DFT results

Formula & Space group & Case & lab value & Functional & Result \\
\hline
Ba4TiIrO8 & Cmmm & - & - & r2SCAN meta-GGA & volume 15.4 Å³/atom \\
(2-1-11)-oriented trigonal CN$_{2}$Ta$_{6}$ surface & P-31m & - & - & r2SCAN meta-GGA & work function 4.61 eV \\
Ba3SrTi4O12 & I4mm & - & - & r2SCANh & energy of formation -3.44 eV/atom \\
CaMn2F6 & P42/mnm & - & - & r2SCAN+rVV10 & shear modulus 26 GPa; Young's modulus 70 GPa \\
gamma-Bi$_{2}$MoO$_{6}$ & - & - & density = 8.28 g/cm³ (koechlinite, X-ray density) & r2SCAN+rVV10 & density 8.36 g/cm³; energy above competing phases -32 meV/atom; cohesive energy 4.94 eV/atom \\
orthorhombic CdPrRbTe$_{3}$ & Cmcm & - & - & r2SCAN+rVV10 & density 5.43 g/cm³; energy above competing phases -1 meV/atom \\
monoclinic O$_{6}$SnZr$_{2}$ & C2/m & - & - & r2SCAN+U & net moment 0.00 μB/atom \\
cubic CaPb$_{31}$Se$_{32}$ & Pm-3m & - & - & r2SCAN+rVV10 & energy of formation -0.72 eV/atom \\
rhombohedral C$_{2}$GaHf$_{4}$ & R-3m & - & - & r2SCAN meta-GGA & energy of formation -0.80 eV/atom \\
monoclinic Hf$_{3}$NTi & C2/m & - & - & r2SCAN meta-GGA & density 11.26 g/cm³; energy above competing phases 90 meV/atom; cohesive energy 6.49 eV/atom; states at Fermi level 0.96 per eV per atom \\
Mg8Sn8Sb15O & C2 & - & - & HSEsol & energy of formation -0.23 eV/atom \\
Li2CuAl2 & R-3m & (01-15) surface & - & r2SCAN meta-GGA & surface energy 1.08 J/m2 \\
cubic C12A7:e- (Ca$_{6}$Al$_{7}$O$_{16}$) & I-43d & (310) surface plane & - & r2SCAN meta-GGA & surface energy 1.14 J/m2 \\
Lu3Pd2Ga9 & Immm & (100) surface & - & DFT (PBEsol) & surface energy 1.20 J/m2 \\
orthorhombic GaN$_{2}$PdTi$_{6}$ & Amm2 & - & - & r2SCAN meta-GGA & calculated band gap 0.00 eV \\
tetragonal ordered Hg$_{0.75}$Zn$_{0.25}$Se & I-42m & - & - & r2SCAN meta-GGA & density 7.38 g/cm³; energy above competing phases 11 meV/atom; cohesive energy 2.02 eV/atom; states at Fermi level 0.00 per eV per atom \\